Q: What does r²SCAN+rVV10 shifted to the HSE06 gap give for anti-Ruddlesden–Popper Bi2Ca4O?
A: The calculated E_onset − E_g is 0.32 eV, the optical absorption edge at 10 μm⁻¹ (direct transitions only) is 2.19 eV, the direct absorption coefficient at 589 nm is 6.7 per μm and the ideal solar cell efficiency for a 0.5 μm thick absorber with direct absorption only is 21.6 %.

Q: What does r²SCAN+rVV10 give for Nb2S4Se2W in Cm?
A: The shear modulus of elasticity is 30.7 GPa, the Young's modulus E is 77.1 GPa, the Poisson's ratio (μ) is 0.26, the density is 6.05 g/cm^3, the bulk modulus B is 39.9 GPa and the A_U is 6.3.

Q: What does r²SCAN shifted to the HSE06 gap give for CdCs2O4Pb in I-4?
A: The index of refraction at 589 nm for light polarized perpendicular to the c-axis is 2.14 and the refractive index n in the crystallographic c direction at λ = 589 nm is 2.13.

Q: What does r2SCAN meta-GGA give for octalithium silicate in P63cm?
A: The main component V_zz of the EFG tensor at Si is 1.44 ×10²¹ V/m² and the asymmetry parameter of the electric field gradient at Si is 0.00.

Q: What does r2SCAN meta-GGA give for VMoB2 in Amm2?
A: The number of 3d electrons per vanadium atom in filled states is 3.9, the occupied V 3d band center relative to the Fermi level is -2.77 eV, the number of 4d electrons per molybdenum atom in filled states is 5.2, the occupied Mo 4d band center relative to the Fermi level is -3.74 eV, the number of 2p electrons per boron atom in filled states is 2.5 and the occupied B 2p band center relative to the Fermi level is -5.12 eV.

Q: What does r2SCAN meta-GGA give for sodium magnesium trifluoride in Pm-3m?
A: The mean Bader charge on sodium atoms is 0.93 e, the mean Bader charge on magnesium atoms is 1.79 e and the mean Bader charge on fluorine atoms is -0.90 e.

Task: estimate the r2SCAN meta-GGA result for Ge3Sr3Zn2 in Cmcm.
Answer: average Bader volume of Sr 20.2 Å^3, average Bader volume of Zn 20.0 Å^3 and average Bader volume of Ge 31.2 Å^3

Task: estimate the r2SCAN meta-GGA result for Al2Pt3Zn in P4/mmm.
Answer: formation energy from the elements -0.9 eV per atom

Q: What does r²SCAN+rVV10 give for C28H30N4NiO8 in P-1?
A: The spin splitting between the valence band edges is 0.49 eV and the energy separation between the spin-up and spin-down conduction band minima is 0.00 eV.

Q: What does r2SCAN meta-GGA give for B4Mn2Mo in Immm?
A: The main component V_zz of the EFG tensor at Mo is 4.24 ×10²¹ V/m², the asymmetry parameter of the electric field gradient at Mo is 0.02, the magnitude of the Mo quadrupole coupling constant is 2.26 MHz, the highest nuclear quadrupole resonance frequency of molybdenum is 0.677 MHz, the main component V_zz of the EFG tensor at Mn is -1.75 ×10²¹ V/m² and the asymmetry parameter of the electric field gradient at Mn is 0.23.

Task: estimate the r²SCAN shifted to the HSE06 gap result for CsBaSiO3(OH) in P21.
Answer: n_a(589 nm) 1.65, refractive index along the b axis at 589 nm 1.65 and refractive index n for 589 nm light polarised normal to (001) 1.67

Q: What does r²SCAN+rVV10 shifted to the HSE06 gap give for Cl6Cu2Sn in R-3?
A: The calculated E_onset − E_g is 0.11 eV, the optical absorption edge at 10 μm⁻¹ (direct transitions only) is 2.45 eV, the direct absorption coefficient at 589 nm is 0.10 per μm and the ideal solar cell efficiency for a 0.5 μm thick absorber with direct absorption only is 18.1 %.